Calculated properties

beta-SiC, iron substituting for carbon, q = +2, spin moment 2 μB, Fe relaxed off-site into an interstitial-vacancy-like configuration, defect density 1e20 cm⁻³, without phonon-carrier scattering
functional: PBEsol (partly with r2SCAN force constants) + T-matrix and Boltzmann transport
remark: the same calculation in r2SCAN missed its lab check on dopants that give free carriers; the defect's scattering is probably a little low; leaves out scattering by the defect's spin or reorientation; may not be converged in the phonon mesh; from a small supercell, whose images affect the defect strongly; rough, as it relaxed to another structure than r2SCAN's; that move may be an artifact of one k-point; rough, as its distortion may be an artifact of one k-point; sensitive to a small gap between the defect's levels
lattice thermal conductivity at 300 K with defect scattering from force-constant changes only: 167 W m⁻¹ K⁻¹

wurtzite ZnO (#186), indium substituting for zinc, charge state +1, free-carrier scattering neglected, defect concentration 1 × 10²⁰ cm⁻³, directionally averaged
functional: PBEsol (partly with r2SCAN force constants) + T-matrix and Boltzmann transport
remark: the same calculation in r2SCAN missed its lab check on dopants that give free carriers; the defect's scattering is probably a little low
κ_L (300 K, boundary MFP 20 nm): 9.23 W m⁻¹ K⁻¹
κ_L (300 K, boundary MFP 100 nm): 17.0 W m⁻¹ K⁻¹
κ_L (300 K, boundary MFP 1000 nm): 26.6 W m⁻¹ K⁻¹

diamond (C), substitutional gallium, q = -1, n_def = 1 × 10²⁰ cm⁻³, no scattering by free carriers
functional: HSE06 (partly with r2SCAN force constants) + T-matrix and Boltzmann transport
remark: the same calculation in r2SCAN missed its lab check on dopants that give free carriers
κ_L (300 K, boundary MFP 20 nm): 64.0 W m⁻¹ K⁻¹
κ_L (300 K, boundary MFP 100 nm): 173 W m⁻¹ K⁻¹
κ_L (300 K, boundary MFP 1000 nm): 329 W m⁻¹ K⁻¹

wurtzite GaN (P63mc), Pt on Ga's site, neutral, 3 unpaired electrons, averaged over directions
functional: PBEsol (partly with r2SCAN force constants) + T-matrix and Boltzmann transport
remark: the same calculation in r2SCAN missed its lab check; leaves out scattering by the defect's spin or reorientation
phonon thermal conductivity at 300 K and a defect density of 1 × 10¹⁷ cm⁻³: 222 W m⁻¹ K⁻¹
κ_lat(300 K) at a defect concentration of 1×10¹⁸ cm⁻³: 211 W m⁻¹ K⁻¹
phononic thermal conductivity at 300 K with 1 × 10¹⁹ defects per cubic centimetre: 173 W m⁻¹ K⁻¹
κ_latt(300 K) at a defect concentration of 1×10²⁰ cm⁻³: 89.0 W m⁻¹ K⁻¹
κ_ph (T = 300 K, n_def = 1 × 10²¹ cm⁻³): 26.7 W m⁻¹ K⁻¹

alpha-Al₂O₃ (#167), tin substituting for aluminum, charge state -1, free-carrier scattering neglected, directionally averaged
functional: r2SCAN + T-matrix and Boltzmann transport
remark: this method missed its lab check on dopants that give free carriers; the defect's scattering is probably a little low; may not be converged in the phonon mesh
phonon thermal conductivity at 300 K and a defect density of 1 × 10¹⁷ cm⁻³: 39.5 W m⁻¹ K⁻¹
κ_lat(300 K) at a defect concentration of 1×10¹⁸ cm⁻³: 39.2 W m⁻¹ K⁻¹
phononic thermal conductivity at 300 K with 1 × 10¹⁹ defects per cubic centimetre: 36.7 W m⁻¹ K⁻¹
κ_latt(300 K) at a defect concentration of 1×10²⁰ cm⁻³: 26.5 W m⁻¹ K⁻¹
κ_ph (T = 300 K, n_def = 1 × 10²¹ cm⁻³): 11.8 W m⁻¹ K⁻¹

rock-salt MgO, hydrogen in an interstitial position, q = -1, n_def = 1 × 10²⁰ cm⁻³, no scattering by free carriers
functional: PBEsol (partly with r2SCAN force constants) + T-matrix and Boltzmann transport
remark: the same calculation in r2SCAN missed its lab check on dopants that give free carriers; the defect's scattering is probably a little low
κ_L (300 K, boundary MFP 20 nm): 16.3 W m⁻¹ K⁻¹
κ_L (300 K, boundary MFP 100 nm): 25.0 W m⁻¹ K⁻¹
κ_L (300 K, boundary MFP 1000 nm): 33.0 W m⁻¹ K⁻¹